First-principles data

* rock-salt indium monoarsenide, substitutional Ni on the In site (Ni_In), 1 in 16: DFT-r2SCAN length of lattice vector a 5.656 Å, ⟨dNN⟩ (dopant site, 6-fold coordination) 2.438 Å, relative variation of the volume per atom -1.482 %